{"formula": "GaAuBa4", "sg": "No. 123", "xc": "r2SCAN+rVV10", "average volume per atom [Å³ per atom]": 42.1}
{"formula": "Mg5Ag2In2", "sg": "Cmce", "xc": "r2SCAN meta-GGA", "average volume per atom [Å³ per atom]": 22.2}